Compound  Symmetry  Case  Functional  Density of states within about 0.2 eV of the Fermi level [states/eV per atom]  Spin polarisation near the Fermi level [%]  Largest spin moment on one atom [μB]
orthorhombic CoPd(100) surface  Pmmn  9.2 Å thick film  DFT (PBEsol)  1.075  -69.00  2.037